Calculated properties

La2NiPaS5 (Cmc21) by r2SCAN -> formation energy per atom -2.0 eV per atom
Sc3Te4 (Pbam) by r2SCAN+rVV10 -> formation energy per atom -1.5 eV per atom